Si0.5Ge0.5(100)-(2×1), with one H on each dimer atom, then modified (added HF: 4.9 per nm²), recoil ejection of SiF3 from the surface, kick along the outward normal to the group SiF3 as a whole, which has 1 Si-Ge bond to the surface and whose Si lies 1.44 Å below the highest atom, 1.22 nm² cell at 0 K
functional: r²SCAN
Si–Ge distance (bond to the surface, before recoil): 2.35 Å
average intra-group Si-F bond length before the kick: 1.59 Å
net Bader charge on the group before the kick: -0.09 e